cubic BAs (space group F-43m, #216) by a search for surface states (r2SCAN) -> calculated extension of empty surface states into the gap from the conduction band edge 0.90 eV, calculated extent of occupied surface states into the band gap 0.00 eV, calculated energy range of the band gap covered by surface states 0.90 eV